DFT-r2SCAN predicts that Sc4Pd2Pt [R-3m] has a reflectivity at 450 nm of 28 %, a reflectivity at 550 nm of 51 %, a reflectivity at 633 nm of 55 % and a reflectivity at 650 nm of 56 %.
DFT-r2SCAN predicts that YbMoO4Cl [P-1] has a single-crystal elastic constant C44 of 29.8 GPa, a single-crystal elastic constant C55 of 20.9 GPa, a single-crystal elastic constant C66 of 44.0 GPa, a single-crystal elastic constant C14 of -3.3 GPa, a single-crystal elastic constant C15 of -5.9 GPa and a single-crystal elastic constant C16 of 13.1 GPa.
r2SCAN with spin–orbit coupling gives Tl₃AsO₄ [P6₃, hexagonal] a spin splitting of the valence band of 14 meV, a conduction-band spin splitting of 0.00 meV and a conduction-band spin-splitting coefficient α of 0.09 eV Å.
r2SCAN+rVV10 predicts that CsZrPS₅ [P1̄, triclinic] has an average electron effective mass of 2.00 m0.
r2SCAN+rVV10 predicts that C₈H₈CuN₂O₆ [P2₁/c, monoclinic] has a magnitude of CQ(Cu) of 83.4 MHz and a max. NQR freq. (Cu) of 42.6 MHz.
DFT-HSE06 predicts that RaPtAsO₆ [P312, trigonal] has a maximum magnitude of the atomic-sphere moment μ(Pt) of 0.33 Bohr magnetons and a maximum magnitude of the atomic-sphere moment μ(O) of 0.19 Bohr magnetons.
DFT-r2SCAN predicts that YPdF₆ [P1̄, triclinic] has a Weiss temperature of -10 K.
DFT-r2SCAN predicts that CaNbPd6 [P4/mmm] has a single-crystal elastic constant C11 of 224 GPa, a single-crystal elastic constant C12 of 116 GPa, a single-crystal elastic constant C13 of 108 GPa, a single-crystal elastic constant C33 of 211 GPa, a single-crystal elastic constant C44 of 77.4 GPa and a single-crystal elastic constant C66 of 92.7 GPa.
r2SCAN+rVV10 predicts that Rb2PbPdBr6 [Fm-3m] has a splitting between the top valence band and the next same-spin band of 0.55 eV.
DFT-r2SCAN gives MgZn₃Al [P2₁/m, monoclinic] a NN Zn–Zn separation of 2.51 Å, a nearest-neighbour bond length d(Zn–Al) of 2.61 Å and a nearest-neighbour bond length d(Mg–Zn) of 2.74 Å.
DFT-r2SCAN predicts that TaCo [R3̄m, rhombohedral] has an orbital-resolved DOS at EF for Ta 5d (eV⁻¹ per Ta atom) of 0.77 and an orbital-resolved DOS at EF for Co 3d (eV⁻¹ per Co atom) of 0.76.
DFT-r2SCAN predicts that ordered Ta₀.₅Nb₀.₅ [P2₁/m, monoclinic] has a bulk resistivity times mean free path along the axis where the product is largest of 6.08 ×10⁻¹⁶ Ω m².